Simulation summary

| Compound | Space group | System | Functional | Remark | Result |
|---|---|---|---|---|---|
| tetragonal Mg₂ZnO₃ | No. 139 | at 4 GPa | PET-MAD-S 1.6 (machine-learned potential) | - | volume per atom 9.2 Å³ per atom |
| trigonal Li₂TiF₆ | No. 162 | - | GGA-PBEsol | - | single-crystal elastic constant C33 128.7 GPa; single-crystal elastic constant C44 42.78 GPa; Poisson's ratio (Hill) 0.237; aggregate compressional wave velocity VP 5.975 km s⁻¹; S-wave velocity of the polycrystalline material 3.510 km s⁻¹; Debye temperature ΘD from the average sound velocity 534.4 K |
| tetragonal Pd₂AgGa | No. 139 | - | PET-OMat-S (machine-learned potential) | - | volume per atom 15.6 Å³ per atom |
| Cu2HgZrSe2Te2 | Fmm2 | +2% biaxial strain in the (100) plane | DFT-LDA | - | volume per atom 26.2 Å³ per atom |
| hexagonal HfTaAsP | No. 187 | - | OFR2 | doubtful: it includes the strain energy of another functional's geometry | heat of formation -0.91 eV/atom |
| cubic ScAu₅ | No. 216 | - | r²SCAN | - | density of states within about 0.2 eV of the Fermi energy 0.560 states/eV per atom |
| rhombohedral In₅GaNP₄As | No. 146 | - | HSE | - | electron effective mass 0.07 mₑ |
| tetragonal LaScPt₂Zn | No. 119 | +3% biaxial strain in the (001) plane, other dimensions held | GGA-PBEsol | without LO-TO splitting | maximum zone-center phonon frequency (no LO-TO splitting) 226 cm^-1 |